Ba3ZnTiWO9 (P63mc) by DFT-HSE06 → formation energy from the elements -2.7 eV per atom
Ag3AsSe4 (I-42m) by DFT-r2SCAN → formation energy from the elements -0.1 eV per atom
Ca2CuAl (Fm-3m) by r2SCAN+rVV10 → formation energy from the elements 0.0 eV per atom
Bi3InS6 (P21/m) by r2SCAN+rVV10 → formation energy from the elements -0.5 eV per atom
rosiaite-type strontium metaantimonate by r2SCAN+rVV10 → formation energy from the elements -2.1 eV per atom
SnSiO3 (P2/c) by r2SCAN0 → formation energy from the elements -2.4 eV per atom
Ni2ScSbO6 (R3) by r2SCAN+U+rVV10 → formation energy from the elements -2.1 eV per atom
Nb3Au (Pm-3n) by DFT-r2SCAN → formation energy from the elements -0.1 eV per atom
La2InTe (R-3m) by r2SCAN+rVV10 → formation energy from the elements -1.2 eV per atom
La3NiIr2 (Cmcm) by DFT-r2SCAN → formation energy from the elements -0.6 eV per atom
HfNb2C2 (Immm) by r2SCAN+rVV10 → formation energy from the elements -0.8 eV per atom
TbIrIn (P-62m) by DFT-r2SCAN → formation energy from the elements -0.8 eV per atom
Rb4SrCl6 (R-3c) by r2SCAN+rVV10 → formation energy from the elements -2.5 eV per atom
ScInSe2 (R-3m) by DFT-HSE06 → formation energy from the elements -1.3 eV per atom
WCr47C48 (P-62m) by DFT-r2SCAN → formation energy from the elements 0.1 eV per atom
La2WN3 (C2/m) by DFT-r2SCAN → formation energy from the elements -1.3 eV per atom
TbAgAl2 (Cmcm) by DFT-r2SCAN → formation energy from the elements -0.4 eV per atom
Rb4SrI6 (R-3c) by r2SCAN+rVV10 → formation energy from the elements -1.8 eV per atom
Sc2NiGa3 (Cm) by DFT-r2SCAN → formation energy from the elements -0.7 eV per atom
GdFe2GeC (Cmcm) by DFT-r2SCAN → formation energy from the elements -0.3 eV per atom
UFeGa (P-62m) by DFT-r2SCAN → formation energy from the elements -0.1 eV per atom
NiCu8 (P-3m1) by DFT-r2SCAN → formation energy from the elements 0.0 eV per atom
SrTi8Sn15O32 (Cm) by r2SCANh → formation energy from the elements -2.3 eV per atom
Mo11CoSi24 (P1) by r2SCANh → formation energy from the elements -0.4 eV per atom